Ge substituting for As in TlBPAs (R3m) (7.69% Ge) was studied in PBE, where its density of states within about 0.4 eV of the Fermi level equals 0.164 states/eV per atom.